DFT results

| Crystal | Symmetry | System | Method | Remark | Result | lab value |
|---|---|---|---|---|---|---|
| tetragonal CoRu2Ni2 | I4mm | - | HSE06 | doubtful | net magnetic moment μ 1.40 μB/atom | - |
| rhombohedral ordered Ge1.5Si1.5N4 | R3 | +3% [0001] uniaxial strain | HSE06 | - | a 9.290 Å; lattice parameter c 5.905 Å; mass density 4.676 g/cm3; avg. NN distance rNN 1.764 Å; shortest N–X distance (X in the first shell) 1.740 Å; d_max from N to its first coordination shell 1.870 Å | - |
| tetragonal MgPb4SSe4 | I4/m | at 1.5 GPa | AM05 | - | me* 0.20 m_e | - |
| Cs2AgSiBr5Cl | I4mm | - | HSE06 | doubtful: this method may have relaxed the cell to another structure than the given one | softest optical mode frequency at q = 0 (negative if unstable) 33.00 cm-1 | - |
| rhombohedral Nb4W2CoCu | R-3m | - | r²SCAN | - | C13 146.7 GPa; C33 318.4 GPa; C44 67.15 GPa; largest atomic spin magnetic moment 1.626 μ_B; ν_VRH 0.343; polycrystalline longitudinal sound velocity 5.184 km s⁻¹ | - |
| cubic Mg6NAsBi2 | Fm-3m | - | MACE-MPA-0 (machine-learned potential) | without LO-TO splitting | highest Γ-point phonon frequency 335 cm-1 | - |
| cubic Zn3CuS4 | P-43m | +2% [111] uniaxial strain | v2-sregTM | - | near-Fermi-level density of states (DOS, window half-width ≈ 0.2 eV) 0.634 states/eV per atom | - |
| SbGa2NAs2 | Imm2 | - | HSEsol | - | theoretical energy gap 0.00 eV | - |
| tetragonal TiWN | P4/nmm | - | GGA-PBEsol | without LO-TO splitting | highest Γ-point phonon frequency 656 cm-1 | - |
| orthorhombic CaGa2Se2Te2 | Cccm | - | GGA-PBEsol | - | vt (polycrystal) 1.768 km s⁻¹; Debye temperature from elastic wave velocities 194.6 K | - |
| tetragonal Mg3NbAu4 | P4/mmm | - | PBEsol+DMFT | - | maximum PM-phase persistent d-shell moment 0.199 μ_B; maximum instantaneous local moment of a d shell 1.804 μ_B; quasiparticle mass renormalization 1.091 | - |
| tetragonal HfFe2In | P4/mmm | - | LDA | - | cell volume per atom 14.1 Å3/atom | - |
| orthorhombic AgFe2SbTe4 | Ama2 | - | r²SCAN | not the ground state | mass density 5.479 g/cm3; avg. NN distance rNN 2.676 Å; a 8.749 Å; b 9.347 Å; lattice parameter c 12.63 Å | - |
| SrCaTi4O10 | P1 | -3% biaxial strain in the (100) plane, other dimensions held | HSE06 | - | avg. NN distance rNN 1.873 Å; shortest Ti–X distance (X in the first shell) 1.773 Å; d_max from Ti to its first coordination shell 1.990 Å | - |
| tetragonal HfTa4W5 | P4/mmm | strained +1.2% in shear between [100] and [001] | MS-B86bl | - | near-Fermi-level density of states (DOS, window half-width ≈ 0.2 eV) 0.885 states/eV per atom | - |
| spinel CoFe2O4 | Fd-3m | at 3 GPa | r²SCAN | - | a 8.399 Å; mass density 5.260 g/cm3; avg. NN distance rNN 1.971 Å; shortest Fe–X distance (X in the first shell) 2.027 Å; d_max from Fe to its first coordination shell 2.027 Å; ΔV/V0 -1.523 % | CoFe2O4 (spinel, Fd-3m) at ambient pressure: a = 8.39 Å (298 K), density = 5.3 g/cm³ |